{"compound": "the gas-phase protolysis SiH(N(CH3)2)3 + HBr → SiBr(N(CH3)2)3 + H2", "method": "PBE0-D3(BJ)//ωB97X-D3(BJ)", "remark": "the same calculation in ωB97M-V missed its lab check on activation energies", "enthalpy of the singlet transition state relative to the separated reactants at 298 K [kJ/mol]": 84.8}
{"compound": "Ti_1 on Ru(10-10)", "method": "transition-state theory on PBEsol", "remark": "the same calculation in r2SCAN+rVV10 missed its lab check on barriers; only a scale, as the barrier is under 3 kT", "hopping rate per path in the easiest direction at 250 °C [s⁻¹]": 4.1e+11, "hopping rate per path in the easiest direction at 400 °C [s⁻¹]": 6.8e+11}
{"compound": "near-interface oxygen vacancy in a-ZrO2/a-Al2O3", "system": "0.1 Å into the amorphous Al2O3 from interface 1, at a site bonded to 2 Al + 1 Zr", "method": "hybrid DFT (HSE06)", "remark": "one site in one model", "net spin moment of the cell at charge 0 [Bohr magnetons]": 0.00, "d_min(Al–Al) across the vacancy, q = 0 [Å]": 2.61}
{"compound": "amorphous InGaZnO4 with 6.9 OH/nm²", "system": "band of the O-H stretch of hydrogen-bonded OH bonded to In and Zn (one mode per cell) at the reacting site before the step O-H* + O-SiH2(NHtBu)* → (O)2SiH2* + tBuNH2 (earlier: SiH2(NHtBu)2 binds at O-H and loses NHtBu as tBuNH2), 1.2 nm² cell", "method": "DFT (PBEsol)", "remark": "such values missed their lab check in r2SCAN+rVV10; one small patch, and a learned potential made the glass", "harmonic frequency [cm-1]": 3433}
{"compound": "an O vacancy holding one H in amorphous In-Al oxide (In:Al = 2:1)", "system": "mean over sites, Fermi level at the conduction band minimum, against ½O2 and ½H2", "method": "DD-PBE0", "remark": "a learned potential made the glass; not checked against measurements", "charged-state formation energy (q = +1) [eV]": 3.60}
{"compound": "Ti5Si3", "space_group": "P63/mcm", "system": "interstitial N, most stable site, N next to 6 Ti, N taken from NH3 with release of H2", "method": "DFT (r2SCAN)", "remark": "not checked against measurements", "solution energy E_sol excluding zero-point energy [eV]": -2.89, "E_sol (with ZPE) [eV]": -3.33}
{"compound": "alpha-quartz germanium dioxide", "system": "H-vacancy pair (H_i–V_Ge), charge -3, C1 symmetry, local vibrational mode: the highest of 3, mainly a stretch of O-H", "method": "PBEsol at r²SCAN's lattice", "remark": "rough, as the stretch pulls hard on its neighbours", "vibrational wavenumber in the harmonic approximation using a cell with 72 sites and a single k point [cm-1]": 1484}
{"compound": "vacancy on the Ga site near the interface of HfO2 and GaN (0001)", "system": "3.5 Å into the GaN from interface 1, the Ga face, (0001), of GaN against HfO2, at a site bonded to 4 N", "method": "DFT (r2SCAN)", "remark": "one site in one model; a lower electronic state wasn't relaxed; the defect moves or rebonds away from this site; includes a wider rearrangement of the stack; the same calculation in HSE06 missed its lab check", "effective U for charge state +2 [eV]": 0.98}
{"compound": "palladium silicide (Pd2Si)", "space_group": "P-62m, hexagonal", "system": "Ir dopant on a Si site (IrSi), the lowest of the inequivalent sites", "method": "DFT (r2SCAN)", "remark": "not checked against measurements", "Ir impurity formation energy, referenced to bulk Ir and bulk Si [eV]": 2.94}
{"compound": "complex of Cr_Mo and a nearby H adatom in unsupported monolayer 2H-MoTe2", "method": "r²SCAN+rVV10+SOC", "remark": "the same atoms are lower as another defect; such values missed their lab check", "(+1/0) level relative to the valence band maximum [eV]": 0.02, "(+1/0) level's depth below the conduction band minimum [eV]": 1.02, "(+1/0) transition level referenced to vacuum [eV]": -4.93, "(0/-1) level relative to the valence band maximum [eV]": 0.81, "(0/-1) level's depth below the conduction band minimum [eV]": 0.23, "(0/-1) transition level referenced to vacuum [eV]": -4.14}
{"compound": "dititanium nitride (Ti2N)", "space_group": "P42/mnm, tetragonal", "system": "S at a vacancy trap on the Ti sublattice, S next to 5 Ti and 4 N", "method": "RPBE on rescaled r²SCAN geometries", "remark": "not checked against measurements; the lowest interstitial has a host atom off its site, which may take a high barrier to reach; in the undisturbed crystal it would dissolve less, bind to vacancies more strongly and perhaps move faster", "vacancy trapping energy of interstitial sulfur neglecting zero-point energy (positive when trapping is favorable) [eV]": 1.30, "S–vacancy binding energy (relative to interstitial S, positive for attraction, with r2SCAN ZPE correction) [eV]": 1.32}
{"compound": "the reaction MoF6* + BH2* → MoF5* + BH2F* on Mo(111)", "method": "harmonic transition-state theory on r²SCAN+rVV10//rev-vdW-DF2", "remark": "the same calculation in rev-vdW-DF2 missed its lab check on barriers; the path may rise further; only an estimate, as no saddle converged", "log10 of the site-normalized forward rate constant in s⁻¹ at unit coverages, 200 °C": 11.8, "log10 of the site-normalized forward rate constant in s⁻¹ at unit coverages, 300 °C": 11.7, "log10 of the site-normalized forward rate constant in s⁻¹ at unit coverages, 400 °C": 11.7, "log10 kb (s⁻¹ per site, unit coverages) at 300 °C": -1.1}
{"compound": "amorphous mixed oxide of indium, gallium and zinc in the atomic proportions 5:1:6", "system": "In atom (bonded to 5 O; to 6 O without the defect; 2.54 Å from the defect) at an O vacancy holding one H (charge +1; as H on metal; the missing O was bonded to 3 In; nearest metals In at 2.1 Å, In at 2.3 Å, In at 2.5 Å, Zn at 3.4 Å and In at 3.5 Å)", "method": "DFT (r2SCAN)", "remark": "not checked against measurements; a learned potential made the glass; without the cell's charged background, about 0.2 eV higher per unit of positive charge; with the core hole its sign may differ", "initial-state ΔBE(In 1s) vs. the In mean in the defect-free film [eV]": 0.08, "initial-state ΔBE(In 1s) vs. the same atom without the defect [eV]": 0.46}
{"compound": "gallium nitride (GaN)", "system": "Zn-Zn pair (ZnGa–ZnGa), charge -1, spin 1/2, about Cs symmetry, nucleus: N with 3 Ga at 1.92 to 1.93 Å and 1 Zn at 2.02 Å, 3.21 Å from the atom with the most spin, mean of 2 alike", "method": "r²SCAN on HSE06 geometries", "net unpaired spin inside the atomic Voronoi polyhedron [electrons]": 0.106}
{"compound": "monolayer AlGaTe3 in the α-In2Se3 structure with atomic sequence Te–Al–Te–Ga–Te from bottom to top", "system": "the polar form is the one with its fourfold metal below, in a form with sixfold metals and the middle anion centred (AbCaB), on its own relaxed lattice", "method": "DFT (r2SCAN)", "remark": "not checked against measurements; the gap closes away from the polar form, so it's sensitive to the k-mesh; the polar form is unstable", "energy relative to the polar phase [meV per 5-atom cell]": 183.91}
{"compound": "diffusion of the pair of substitutional As and a vacancy on Si sites along the (101) twin boundary in MnP-type NiSi", "method": "RPBE", "remark": "not checked against measurements", "defect segregation energy, E_seg, from the NiSi bulk to the boundary (negative for attraction) [eV]": -0.02}